Mn at the Ir Σ3 (111)[1$\bar{1}$0] symmetric tilt GB (fcc), substituting for Ir on the boundary plane, one solute atom per 0.77 nm² | r²SCAN (remark: this method missed its lab check) | E$_{seg}$ vs. substitutional solute in bulk Ir (E$_{seg}$ < 0: segregation favored) -0.14 eV
Mn impurity at the coincidence interface of (111)-oriented Ir and (0001)-oriented Ti, solute at the most open Ir position (substitutional), 1.02 nm² per solute, 16:13 matched surface cells, 13.9° in-plane twist, 2.7% and 2.7% strain on Ti | r²SCAN (remark: not checked against measurements; an idealized interface, with no sites tried inside the Ti; the interface's composition is only metastable; a lower structure may exist) | E$_{seg}$ vs. substitutional solute in bulk Ir (E$_{seg}$ < 0: segregation favored) 0.79 eV
magnesium at the coincidence-lattice interface of iridium (111) with the (0001) face of β-phase Si$_{3}$N$_{4}$, one impurity atom per 1.60 nm², near-coincidence match of 25:3 surface cells, in-plane rotation 30°, misfit accommodated by straining Si$_{3}$N$_{4}$ 3.2% and 3.2% | RPBE (remark: not checked against measurements; an idealized interface, with no sites tried inside the Si3N4) | segregation energy at the preferred site with respect to the substitutional position in bulk Ir (negative = exothermic) -1.28 eV
Zn at the coincidence heterointerface of Ir(111) on Si-terminated 3C-SiC(111), substituting on the most compressed Ir site, one solute atom per 0.77 nm², matched at 4:3 surface cells, rotated by 30°, SiC strained by 1.9% and 1.9% | r²SCAN (remark: not checked against measurements; an idealized interface, with no sites tried inside the SiC) | E$_{seg}$ vs. substitutional solute in bulk Ir (E$_{seg}$ < 0: segregation favored) 0.01 eV
W segregated to the coincidence interface between Ir(111) and TiN(001), substituting on the most compressed Ir site, one solute atom per 1.02 nm², matched at 16:11 surface cells, rotated by 4.3°, TiN strained by 3.6% and 0.3% | r²SCAN (remark: not checked against measurements; an idealized interface, with no sites tried inside the TiN) | E$_{seg}$ vs. substitutional solute in bulk Ir (E$_{seg}$ < 0: segregation favored) 0.02 eV